DFT results

IrBa (space group Pnma)
functional: OFR2
electronic DOS in a window of about ±0.2 eV centered on the Fermi energy: 0.428 states/eV per atom
energy relative to the R-3m phase: 13.72 meV atom⁻¹

Pb2TiO3F2 (space group P4/nmm)
functional: HSE
calculated minimum vertical band gap: 4.580 eV

Li2SrBaS2F2 (space group P4mm)
functional: GGA-PBEsol
density ρ: 3.882 g cm⁻³
mean distance to the closest neighbouring atom: 2.466 Å
a-axis lattice constant: 4.045 Å
unit-cell parameter c: 8.912 Å
average distance from the Li site to its 4 nearest neighbors: 2.450 Å

Al8Cu2Ni2W3Ru (space group Fmmm)
functional: HSE
bulk modulus B0: 166 GPa

orthorhombic TiCdO3 (space group Pnma), uniaxial strain ε = -0.8% along [001]
functional: r²SCAN
remark: doubtful
conduction-band effective mass: 0.89 m₀

PbY3C (space group Pm-3m), biaxially strained by -1.6% in the (110) plane
functional: MS2
calculated E_gap: 0.00 eV

Sn5RhU (space group P4/mmm)
functional: r²SCAN
electronic DOS in a window of about ±0.2 eV centered on the Fermi energy: 0.822 states/eV per atom
near-EF spin polarization: 30.85 %
highest spin moment of any atom: 2.548 μ_B

Al4NiPtAgCo (space group Pmmm)
functional: DFT-LDA
electronic DOS in a window of about ±0.2 eV centered on the Fermi energy: 0.447 states/eV per atom
highest spin moment of any atom: 0.000 μ_B

Ga3AlS4Br4 (space group Cm)
functional: rVV10
ΔEf: -1.02 eV atom⁻¹

PdCs2F3I (space group Amm2)
functional: PET-MAD-S 1.6 (machine-learned potential)
G_Hill: 11.25 GPa
E_Hill: 28.96 GPa
Poisson's ratio νH in the Hill approximation: 0.287
longitudinal wave speed cL in a polycrystal: 2.743 km/s
shear sound speed (polycrystalline): 1.500 km/s
Debye temperature from elastic wave velocities: 167.3 K

Ga4GeSb2Te (space group Cm)
functional: optB88-vdW
remark: doubtful: it includes the strain energy of another functional's geometry
ΔEf: -0.13 eV atom⁻¹

BiBa2KO5 (space group Immm)
functional: DD-RSH-CAM
calculated E_gap: 4.51 eV

Mo3S2Te4 (space group P3m1), constrained to the Sn3S2Te4 lattice
functional: r2SCAN+rVV10
electronic DOS in a window of about ±0.2 eV centered on the Fermi energy: 0.560 states/eV per atom
near-EF spin polarization: 92.56 %
highest spin moment of any atom: 2.158 μ_B

Sn2S2TeSe (space group Pmc21)
functional: vdW-DF-C09
remark: doubtful: it includes the strain energy of another functional's geometry
ΔEf: -0.39 eV atom⁻¹

Bi2SnMg (space group P4/mmm)
functional: r²SCAN
electronic DOS in a window of about ±0.2 eV centered on the Fermi energy: 0.473 states/eV per atom
average band velocity magnitude at EF: 8.835 10⁵ m/s

Mn5PtCo6 (space group Cmmm)
functional: mBEEF
remark: doubtful: the average over energy may be far from the value at the Fermi level itself, and can even change the other way
electronic DOS in a window of about ±0.4 eV centered on the Fermi energy: 0.743 states/eV per atom

HgBeGeSe4 (space group I-4)
functional: PBEsol+D3(BJ)
calculated minimum vertical band gap: 0.907 eV

NiMgAs (space group F-43m), on the lattice of NiZnAs
functional: PBEsol+DMFT
largest screened d-shell local moment in the paramagnetic phase: 0.059 μ_B
largest instantaneous d-shell magnetic moment: 0.900 μ_B
ratio of the quasiparticle effective mass to the band mass: 1.188

C28H12F4N4O2S2 (space group P-1), at 1 GPa
functional: r2SCAN+D3(BJ)
remark: doubtful: two programs disagree under rVV10
directionally averaged hole effective mass (harmonic mean): 1.246 m₀

CuY2O4 (space group I4/mmm)
functional: r²SCAN
remark: doubtful: it includes the strain energy of another functional's geometry
ΔEf: -3.00 eV atom⁻¹

Ca3SiO (space group Pnma), biaxially strained by +0.5% in the (010) plane
functional: GGA-PBEsol
strain energy: 0.344 meV atom⁻¹
mean in-plane normal stress in the tension-positive convention: 0.689 GPa

Ag2Sb2MnTe6 (space group C2/m)
functional: GGA-PBEsol
remark: without LO-TO splitting
highest Γ-point phonon frequency: 212 cm⁻¹

TiNi5Cu2 (space group I4/mmm), +1.6% biaxial strain in the (001) plane, other dimensions held
functional: EAM (force field)
strain energy: 5.349 meV atom⁻¹
mean in-plane normal stress in the tension-positive convention: 4.177 GPa

SO3 (space group P-421c), at 4 GPa
functional: rev-vdW-DF2
conduction-band effective mass: 0.74 m₀

Al4Co5Ti (space group P4/mmm), uniaxial strain ε = +1% along [110]
functional: GGA-PBEsol
volume: 11.7 Å3/atom

Au3Pd4V (space group Fmmm), biaxially strained by -3% in the (001) plane
functional: r²SCAN
remark: doubtful: the cells may be in different spin or electronic states, so their differences needn't come from the stated change
electronic DOS in a window of about ±0.4 eV centered on the Fermi energy: 0.715 states/eV per atom
highest spin moment of any atom: 1.933 μ_B
strain energy: 10.49 meV atom⁻¹
mean in-plane normal stress in the tension-positive convention: -4.677 GPa

ZnSe (space group P42/mnm), biaxially strained by +1.5% in the (100) plane
functional: HSE
conduction-band effective mass: 0.14 m₀
measured: unstrained ZnSe (zincblende): electron mass = 0.17 m_e (density-of-states)

HgAu2SiSeTe3 (space group P1)
functional: EV93
remark: doubtful
conduction-band effective mass: 0.37 m₀

CuAuAl2Se4 (space group I-4)
functional: LMBJ
calculated E_gap: 1.38 eV

alpha-CF4 (space group C2/c), under 6 GPa pressure
functional: HSE06+D3
calculated minimum vertical band gap: 12.87 eV

Sc2Sb (space group P4/nmm)
functional: OFR2
electronic DOS in a window of about ±0.2 eV centered on the Fermi energy: 0.873 states/eV per atom

La3RhTe2 (space group I4/mmm)
functional: TM
electronic DOS in a window of about ±0.2 eV centered on the Fermi energy: 0.803 states/eV per atom